{"compound": "Bi2SbTe", "space_group": "R-3m", "system": "(10-10) surface plane, d_slab = 8.0 Å", "method": "r²SCAN", "remark": "doubtful", "density of states within about 0.2 eV of the Fermi level [states/eV per atom]": 0.443}
{"compound": "NiPd3Cu2Sn2", "space_group": "Pmmm", "method": "MACE-MPA-0 (machine-learned potential)", "shear modulus (Hill average) [GPa]": 46.60, "Young's modulus (Hill average) [GPa]": 124.6, "highest zone-centre vibration of the computed cell [cm⁻¹]": 193.3, "energy of mixing from Pd2CuSn and Ni2CuSn in the Pmmm structure [meV/atom]": 14.30, "Poisson's ratio (Hill average)": 0.337, "longitudinal speed of sound in a polycrystal [km/s]": 4.339}
{"compound": "CaF2", "space_group": "Fm-3m", "system": "Mn substituting for Ca, 1 in 8", "method": "GAM", "net spin moment of the cell [μB]": 5, "largest spin moment on one atom [μB]": 4.669}
{"compound": "HfCo6Ga5", "space_group": "Cmmm", "system": "(010) surface plane, d_slab = 12.2 Å", "method": "PBEsol+DMFT", "largest lasting moment of a d shell in the paramagnet [μB]": 0.643, "largest instantaneous moment of a d shell [μB]": 1.532, "mass enhancement of the quasiparticles": 1.819}